First-principles data

| formula | space group | system | method | calculated energy gap [eV] |
|---|---|---|---|---|
| VNb2 | I4/mmm | on the lattice of VMo2 | r²SCAN | 0.0 |
| CdZr2N | R-3m | - | HSE06 | 0.0 |